DFT results

At the ωB97M-V//PBE0-D3(BJ) level, the gas-phase reaction [AlH2F]2 → 2 AlH2F (remark: not checked against measurements) shows a dissociation enthalpy ΔH at 298 K of 180.6 kJ mol⁻¹, a ΔG_rxn at 298 K and 1 bar of 128 kJ mol⁻¹, a ΔG_rxn at 500 K and 1 bar of 93 kJ mol⁻¹ and a ΔG_rxn at 700 K and 1 bar of 60 kJ mol⁻¹.
At the ωB97X-D3(BJ) level, the product complex of the gas-phase protolysis Ir(Me-amd)(CO)2 + N2H4 → Ir(NH2NH)(CO)2 + HMe-amd (singlet; HMe-amd: N,N'-dimethylacetamidine, Me-amd: N,N'-dimethylacetamidinate) shows a S − ΣS(free reactants) at 298 K, 1 bar of -182.6 J/(mol K) and a total Hirshfeld charge of the reactant 1 fragment of 0.10 e.
According to r2SCAN+rVV10, tetragonal (P42/nmc) Hf0.5Zr0.5O2 with uncompensated vacancies on 3.12% of the O sites (stress-free, one quasi-random Hf16Zr16O62 cell) (remark: not checked against measurements) has a bulk modulus (Voigt–Reuss–Hill average) of 199 GPa and a shear modulus G (VRH) of 71 GPa.
According to HSE06 + Boltzmann transport with a constant mean free path, Mg3Ni2Ga in Fd-3m (cell and coordinates from the r²SCAN meta-GGA) (remark: the same calculation in r2SCAN missed its lab check) has an ordinary low-field Hall coefficient R_H at 295 K (negative for electrons) of -1.49 ×10⁻¹⁰ m³/C.
At the r²SCAN level, a Ga atom (bonded to 4 O; to 5 O without the defect; 3.41 Å from the defect) at an O vacancy holding one H (charge +1; as H on metal; the missing O was bonded to 1 In and 2 Ga; nearest metals Ga at 1.7 Å, Ga at 1.9 Å, In at 2.2 Å, Ga at 3.4 Å and In at 3.4 Å) in In-Ga-Zn oxide (amorphous, 1:4:1 metal atomic ratio) (remark: such values missed their lab check; a learned potential made the glass) shows a ⁷¹Ga C_Q of 15.4 MHz and a η_Q of 0.22.
At the ωB97M-V//ωB97X-D3(BJ) level, the gas-phase dissociative ionization e⁻ + HfF4(AsH3) → HfF3(AsH3) + F⁺ + 2 e⁻ (remark: not checked against measurements) shows a minimum energy thermochemically required for the reaction at 0 K of 24.44 eV.
At the optB86b-vdW level, 2L BN (parallel stacking, Ab Bc → Ab Ca sliding) (-1% in-plane biaxial strain, sites labeled bottom to top, uppercase for anions and lowercase for cations) (remark: not checked against measurements; sensitive to the choice of valence shells) shows an E_DW (shear wall, FK model) of 0.715 eV/nm, a tensile-type domain boundary energy (Frenkel-Kontorova) of 1.165 eV/nm and a Frenkel–Kontorova width of a tensile-type domain wall of 11.21 nm.
At the transition-state theory on HSE06-D3(BJ)//r2SCAN+rVV10 level, the reaction O-[C6H11]* + HfCl4 → O-HfCl3* + [C6H11]Cl at a full inhibitor layer of 3-hexyne (bound by hexyne + H* → C6H11*; 2.7 per nm²), less one molecule per cell, on amorphous MoO3 surface bearing 4.1 OH groups per square nanometer, a model of the native oxide on Mo metal (1.46 nm² supercell, gas pressure 10 Pa) (remark: not checked against measurements; a structure isn't fully relaxed; from a constrained structure, not a true saddle; one patch of a glass that a learned potential made; with estimated vibrations) shows a log10 of the site-normalised net rate (s⁻¹) at 150 °C, parallel reactions not considered of -14.6, a log10 of the site-normalised net rate (s⁻¹) at 250 °C, parallel reactions not considered of -12.0 and a log10 of the site-normalised net rate (s⁻¹) at 350 °C, parallel reactions not considered of -10.1.
According to r2SCAN+rVV10, a freestanding (001)-oriented HfO2 thin film 6 cation layers thick, cut from the ferroelectric orthorhombic Pca2_1 phase (bulk polarization along c, 1×2 supercell (52 Å²) containing 1 Ca in place of Hf in the central layers and 1 O vacancy, with 2 OH⁻ bound to the positive termination and as many H⁺ to the negative) (remark: not checked against measurements; sensitive to the arrangement of H; the k-mesh can miss a band edge) has an ionisation energy of the positively polarised face of 6.67 eV, an ionization potential (IP) of the negative polar face of 7.03 eV, an electron affinity of the positive polar surface of 2.35 eV, a P− surface electron affinity of 2.72 eV and a calculated band gap E_g (counting any surface states) of 4.31 eV.
At the HSE06 on r2SCAN+rVV10 geometries level, NaCl-type GaN with Sc substituting 58.3% of the cations (unstressed, disorder represented by a single Sc28Ga20N48 quasirandom cell) (remark: not checked against measurements) shows a valence band edge relative to the wurtzite VBM, with levels aligned at the anions of 0.43 eV and a CBM offset from the wurtzite phase with alignment at the anions of -0.85 eV.
According to RPBE, Cu substituting for Si at the coincidence interface of Si-terminated CoSi2(111) with β-Si3N4(0001) (one solute atom per 0.49 nm², matched at 4:1 surface cells, rotated by 0°, Si3N4 strained by -1.2% and -1.2%) (remark: the same calculation in r2SCAN missed its lab check; an idealized interface, with no sites tried inside the Si3N4; the fracture surfaces are metastable) has a free-surface minus interface segregation energy per solute atom (Rice-Wang, negative = embrittling), with the solute on the CoSi2 fracture surface of 0.36 eV.
At the LAK on r2SCAN geometries level, the mixed threading dislocation in InN (indium mononitride) in P6_3mc (Burgers vector 1/3⟨11-23⟩, line along [0001], glide plane (1-100), core structure: 5/7 ring, dipole array with cores 21 Å apart) (remark: not checked against measurements; the cell has little or no gap, so it may not be converged) shows a dislocation line energy (core + elastic) of 2.842 eV/Å.
At the r2SCAN+rVV10 level, monoclinic HfO2, space group P21/c, doped with strontium (3.12% of cation sites) and containing 1.56% compensating oxygen vacancies (polar-phase (001) in-plane lattice, ε_∥ = 0%, this phase in its lowest-energy epitaxial orientation, single quasirandom Hf31SrO63 supercell) (remark: not checked against measurements) shows an energy relative to the polar orthorhombic Pca2_1 film of -25.6 meV per formula unit.
At the r2SCAN-D4//ωB97X-D3(BJ) level, the removal of one chlorine atom from an isolated NiClBr molecule to leave NiBr (remark: not checked against measurements) shows a bond strength (BDE, 0 K) of 4.23 eV.
According to LC-ωPBE-D3(BJ)/SMD//B3LYP-D4, the aqueous cleavage of the Si-H bond of Si(SiH3)(PH2)(OH)-H (a cluster model of silicon with phosphorus) by water (model with 3 extra explicit waters, reacting associatively in pure water) (remark: this method missed its lab check; in ωB97M-V/SMD it lies below a neighboring minimum, so is no barrier from that side) has a Gibbs free energy of the first transition state (Si-O bond formation and 2 H transfers) relative to the separated reactants at 25 °C of 79.8 kJ mol⁻¹.
According to r2SCAN+rVV10, the reaction SiH2* → SiH* + H* (decomposition of an adsorbed fragment; the group's H moves to a surface Si atom that is bonded to its site) bridging neighbouring atoms of two dimers in one row (Si and Ge) on clean Si(001)-(2×1) apart from the reaction site (in-plane supercell area 2.36 nm²) (remark: a state with two lone dangling bonds may have a lower, spin-polarized form) has a ZPE contribution to the reaction energy ΔE of -0.04 eV.
According to ωB97M-V//ωB97X-D3(BJ), the gas-phase reaction TaCl3Br⁻ → TaCl3 + Br⁻ (remark: not checked against measurements; a ground state's spin is unsure; spin-contaminated) has a 0 K dissociation energy of 2.30 eV.
At the transition-state theory on r2SCAN+rVV10 level, tetrakis(dimethylamido)titanium adsorbed on a full inhibitor layer of acetic acid (bound by AcOH → C2H3O2* + ½ H2; 7.6 per nm²) on bare ruthenium(0001) (1.57 nm² supercell, gas pressure 10 Pa) (remark: not checked against measurements; with estimated vibrations) shows a log10(θ) at adsorption-desorption equilibrium for the intact molecule, 250 °C, reactions ignored of -10.4.
At the r2SCAN+rVV10 level, the reaction BH3(g) → BH2* + H* (dissociative adsorption) at two bonded surface atoms (bare Si and bare Si) on otherwise hydrogen-terminated Si(110) surface (in-plane supercell area 1.25 nm²) (remark: the saddle covers only a later part of the step) shows a TS distance between the B and Si atoms that become bonded of 2.01 Å, a TS distance between the H and Si atoms that become bonded of 1.55 Å, a R(B-H) in the transition-state geometry, bond broken of 1.74 Å and a lower bound on the imaginary frequency of the transition state of 344 cm⁻¹.
At the ωB97X-D3(BJ) level, the TS of the oxidative addition Ru(CO)3(g) + H2(g) → RuH2(CO)3(g) (step 2 of the 2-step path with 2S+1 = 1) shows a d(H–H) of the breaking bond of 0.83 Å, a MBO of the breaking H–H bond of 0.67, a ruthenium–hydrogen distance for the bond that the reaction forms of 1.81 Å and a MBO(Ru–H) for the bond formed during the reaction of 0.28.
According to BEEF-vdW on rescaled rev-vdW-DF2 geometries, P in place of one Si atom in the top plane of the Si-terminated C49-TiSi2(021) surface (axes a < c < b) (remark: the same calculation in rev-vdW-DF2 missed its lab check on pure metals; the real surface would probably be partly covered by its own adatoms) has a substitution energy E_sub with PH3 gas minus 3/2 H2 as the P reservoir and solid Si as the Si reservoir of -1.29 eV and a solute segregation energy (zero at the corresponding site 5.4 Å deep, negative where this site is more stable) of -0.87 eV.
At the ωB97M-V//ωB97X-D3(BJ) level, the gas-phase dissociation HNEt2 → CH3CH2NHCH2 + CH3 (parent molecule: diethylamine) (remark: not checked against measurements) shows a bond strength (BDE, 0 K) of 3.45 eV.
According to optB88-vdW//rev-vdW-DF2, SiF3I adsorbed on the (111) facet of NiSi2 with Si as the terminating layer (remark: the same calculation in rev-vdW-DF2 missed its lab check) has an E_ad (negative = bound) of -0.43 eV and an energy of formation from HF(g), SiH4(g), HI(g) and H2(g) of -5.03 eV.
At the r2SCAN+rVV10 level, monoclinic Hf0.5Zr0.5O2 of space group P21/c doped with Y (3.12% of cation sites) and Sc (3.12% of cation sites), compensated by vacancies on 1.56% of O sites (unstressed, disorder represented by a single Hf15Zr15YScO63 quasirandom cell) (remark: not checked against measurements) shows a bulk modulus (Voigt–Reuss–Hill average) of 179 GPa and a shear modulus G (VRH) of 96 GPa.